compound  case  functional  remark  result
an isolated pair of neutral Be and Kr atoms  lowest electronic state found, spin-unrestricted  scalar-relativistic r2SCAN  -  number of unpaired electrons (nα − nβ) at r = 0.8 Å 0.00; number of unpaired electrons (nα − nβ) at r = 0.9 Å 0.00; number of unpaired electrons (nα − nβ) at r = 1 Å 0.00; number of unpaired electrons (nα − nβ) at r = 1.1 Å 0.00; number of unpaired electrons (nα − nβ) at r = 1.2 Å 0.00; number of unpaired electrons (nα − nβ) at r = 1.3 Å 0.00
H + Si system (two neutral atoms in free space)  different orbitals for different spins, lowest state found  scalar-relativistic LDA  unlike r2SCAN's  number of unpaired electrons (nα − nβ) at r = 0.5 Å 1
an isolated pair of neutral Mg and Cl atoms  lowest electronic state found, spin-unrestricted  scalar-relativistic r2SCAN  -  number of unpaired electrons (nα − nβ) at r = 1.5 Å 1; number of unpaired electrons (nα − nβ) at r = 1.6 Å 1; number of unpaired electrons (nα − nβ) at r = 1.8 Å 1; number of unpaired electrons (nα − nβ) at r = 2 Å 1
Ca + Ag system (two neutral atoms in free space)  different orbitals for different spins, lowest state found  scalar-relativistic r2SCAN  -  number of unpaired electrons (nα − nβ) at r = 0.25 Å 1; number of unpaired electrons (nα − nβ) at r = 0.3 Å 1; number of unpaired electrons (nα − nβ) at r = 0.35 Å 1; number of unpaired electrons (nα − nβ) at r = 0.4 Å 1; number of unpaired electrons (nα − nβ) at r = 0.45 Å 1; number of unpaired electrons (nα − nβ) at r = 0.5 Å 3
Ar + Kr system (two neutral atoms in free space)  different orbitals for different spins, lowest state found  scalar-relativistic ωB97M-V  unlike r2SCAN's  number of unpaired electrons (nα − nβ) at r = 1.1 Å 0.00
Tc + Rh system (two neutral atoms in free space)  different orbitals for different spins, lowest state found  scalar-relativistic Hartree-Fock  unlike r2SCAN's  number of unpaired electrons (nα − nβ) at r = 0.4 Å 4; number of unpaired electrons (nα − nβ) at r = 0.45 Å 4; number of unpaired electrons (nα − nβ) at r = 0.7 Å 6; number of unpaired electrons (nα − nβ) at r = 1 Å 6; number of unpaired electrons (nα − nβ) at r = 1.1 Å 6
an isolated pair of neutral Li and Na atoms  lowest electronic state found, spin-unrestricted  scalar-relativistic MP2  unlike r2SCAN's  number of unpaired electrons (nα − nβ) at r = 0.2 Å 0.00
an isolated pair of neutral Ar and Zr atoms  lowest electronic state found, spin-unrestricted  scalar-relativistic Hartree-Fock  unlike r2SCAN's  number of unpaired electrons (nα − nβ) at r = 0.4 Å 2; number of unpaired electrons (nα − nβ) at r = 0.45 Å 2; number of unpaired electrons (nα − nβ) at r = 0.5 Å 2; number of unpaired electrons (nα − nβ) at r = 0.9 Å 4; number of unpaired electrons (nα − nβ) at r = 1 Å 4; number of unpaired electrons (nα − nβ) at r = 1.1 Å 6